DFT results

We ran PBEsol ΔSCF on r2SCAN+rVV10 geometries on a surface Ta atom (bonded to 5 N, and to N of the adsorbate; 0.6 Å below the adsorbate-free surface's top heavy atom) beside intact adsorbed pyrrole on adsorbate-free cubic-phase TaN(100) with structural distortion (adsorbed at an areal density of 0.65/nm²) (remark: its lab check passed, but had no case like this; the thin slab distorts; the surface is metastable, as it has a lower form; the slab is probably too thin, so it may be 0.4 eV off; its calibration, in a metal, may not carry over) and found that its Ta 4f7/2 binding energy (referenced to the Fermi level, calibrated to one measured line) is 23.69 eV.
When a surface Ta atom (bonded to H and 10 Ta; level with the adsorbate-free surface's top heavy atom; one of 4 alike) beside reacted B2H6 (split into 2 × BH2 (on Ta) and 2 × H (on Ta)) on bare Ta(110) slab (adsorbed at an areal density of 0.81/nm²) is calculated with PBEsol ΔSCF on r2SCAN+rVV10 geometries (remark: its lab check passed, but had no case like this; other products may be lower), the Ta 4f7/2 binding energy (referenced to the Fermi level, calibrated to one measured line) is 21.99 eV and the Ta 4f7/2 BE shift from the substrate signal is 0.42 eV.